Computed values

With PBE, we obtain for a neutral N vacancy (next to 2 Ge and 1 Si) in Ge3Si3N8 (P-6) (28-atom cell, from the pure elements) a formation enthalpy of 2.68 eV.